formula  symmetry  case  method  result
Rh3Y  P63/mmc, hexagonal  (11-23) surface plane  DFT-r2SCAN  surface energy 2.1 J/m2
Zn4Pd6Rh4CsAs4  I4/mmm, tetragonal  -  r2SCAN+rVV10  bulk modulus 97 GPa
Hf4ReOs3  Im-3m  (310) surface  r2SCAN+rVV10  surface energy 3.6 J/m2
Mn5Si  C2/m, monoclinic  (0 0 1) surface plane  DFT-r2SCAN  surface energy 1.9 J/m2
Zr2CsBTe2  P-3m1, trigonal  -  r2SCAN+rVV10  bulk modulus 65 GPa
LaMgBePN4  P1  gap: HSE06, wavelength: 589, thickness: 500  r2SCAN with independent particles and HSE06's gap, at 589 nm  refractive index at 589 nm, if that lies below the direct gap 2.31; birefringence at 589 nm, if that lies below the direct gap 0.079
VNa2Cl6  P-3, trigonal  -  DFT-HSE06  calculated band gap 2.2 eV
CrSr3O5  P4/nmm, tetragonal  -  r2SCAN+U  magnetic moment 0.0 μB/atom
GaMo2N  P-6m2, hexagonal  -  DFT-r2SCAN  formation energy -0.3 eV/atom
K2N2O5  Pmn21, orthorhombic  -  DFT-HSE06  calculated band gap 4.3 eV
Al2MoTi  I4/mmm, tetragonal  -  DFT-r2SCAN  density 5.33 g/cm³; cohesive energy 4.74 eV/atom; states at Fermi level 0.502 per eV per atom
Cu2ZnSiTe4  I-4  -  DFT-r2SCAN  volume 27 Å³/atom